adsorbed AlCl on Mo(111); optB88-vdW//rev-vdW-DF2 (remark: the same calculation in rev-vdW-DF2 missed its lab check; some starts fell apart, so it may be short-lived); adsorption energy (negative if bound) -3.40 eV; formation energy (against Al(s), HCl(g) and H2(g)) -3.20 eV
Hf(MeCp)2Me(OMe) adsorbed on amorphous SiO2 with 4.1 OH per nm², coverage 0.69 per nm², intact; r²SCAN+rVV10 (remark: this method missed its lab check; one small patch, and a learned potential made the glass; the surface is metastable, as it has a lower form); adsorption energy (negative if bound) -1.51 eV
C2H6 adsorption complex on clean Rh(111), intact molecule, surface coverage 1.01 nm^-2; rev-vdW-DF2 (remark: the same calculation in r2SCAN+rVV10 missed its lab check); adsorption energy (negative if bound) -0.29 eV
MeNH2 adsorbed on bare anatase TiO2(101), intact molecule, surface coverage 0.86 nm^-2; ωB97M-V//r²SCAN+rVV10; adsorption energy (negative if bound) -1.48 eV
CH3NC(CH3)NCH2 on Co/Si-terminated CoSi(100) with 6.8 preadsorbed SiCl per nm², in-plane cell area 1.17 nm²; optB88-vdW//rev-vdW-DF2 (remark: the same calculation in rev-vdW-DF2 missed its lab check on clean surfaces; the layer rearranges into a higher form than its reference, and a lower one may exist; an adsorbed state may be short-lived; the layer has a lower arrangement that the search missed); adsorption energy (negative if bound) -2.00 eV; change in adsorption energy from the clean surface (positive if weaker) 1.13 eV
AlCl3 on fluorinated r-SnO2(110) with terminal and bridging F densities of 4.7 and 4.7 nm⁻², intact molecule, surface coverage 0.78 nm^-2; RPBE-D3//r²SCAN+rVV10 (remark: not checked against measurements; the gap nearly closes, so it's sensitive to the cell and method; depends on the slab's thickness; counts from the monomer, though the vapour can be largely dimers; at best metastable, as a reacted form is lower in r2SCAN+rVV10); adsorption energy (negative if bound) -0.99 eV
acetylacetone (enol) adsorbed on amorphous Si2N2O with 1.7 NH2, 3.4 OH and 3.4 NH per nm², intact molecule, surface coverage 0.85 nm^-2; ωB97M-V//r²SCAN+rVV10 (remark: not checked against measurements; one small patch, and a learned potential made the glass; the surface is metastable, as it has a lower form); adsorption energy (negative if bound) -0.86 eV
NH3 bound to hydroxylated monoclinic HfO2(001), areal density of bridging OH 7.6/nm², intact molecule, surface coverage 0.95 nm^-2; r²SCAN+rVV10 (remark: not checked against measurements); adsorption energy (negative if bound) -1.19 eV
CF3COOH adsorbed on the hydroxylated (0001) surface of α-Al2O3, with 15.3 bridging OH groups per nm², intact molecule, surface coverage 0.73 nm^-2; ωB97M-V//r²SCAN+rVV10 (remark: not checked against measurements; partly dissociated, with a bond stretched by over 18%); adsorption energy (negative if bound) -1.06 eV
CH3C(CH3)NH adsorbed on the (10-12) facet of TaSi2 with Si as the terminating layer; rev-vdW-DF2 (remark: this method missed its lab check); adsorption energy (negative if bound) -1.77 eV; formation energy (against CH4(g), NH3(g) and H2(g)) 1.36 eV
GaMe3 adsorbed on Si(100)-(2×1), with one H on each dimer atom, intact molecule, surface coverage 0.85 nm^-2; RPBE-D3//r²SCAN+rVV10 (remark: not checked against measurements; at best metastable, as a reacted form is lower in r2SCAN+rVV10); adsorption energy (negative if bound) -0.39 eV
octafluorocyclobutane adsorbed on bare monoclinic ZrO2(-111), intact molecule, surface coverage 0.75 nm^-2; RPBE-D3//r²SCAN+rVV10 (remark: not checked against measurements); adsorption energy (negative if bound) -0.24 eV
SiH2F2 adsorbed on Si-terminated tetragonal WSi2(112); rev-vdW-DF2 (remark: this method missed its lab check); adsorption energy (negative if bound) -0.25 eV; formation energy (against HF(g), SiH4(g) and H2(g)) -2.72 eV
ZrCl4 on the bare AlN(10-10) surface, intact molecule, surface coverage 1.08 nm^-2; RPBE-D3//r²SCAN+rVV10 (remark: not checked against measurements); adsorption energy (negative if bound) -4.86 eV
CH3I adsorbed on Si-terminated t-MoSi2(112); optB88-vdW//rev-vdW-DF2 (remark: the same calculation in rev-vdW-DF2 missed its lab check); adsorption energy (negative if bound) -0.56 eV; formation energy (against CH4(g), HI(g) and H2(g)) 0.07 eV
CH3CH(CH3)CH3/θ-CuAl2(001) (Al-terminated); optB88-vdW//rev-vdW-DF2 (remark: the same calculation in rev-vdW-DF2 missed its lab check); adsorption energy (negative if bound) -0.43 eV; formation energy (against CH4(g) and H2(g)) 1.47 eV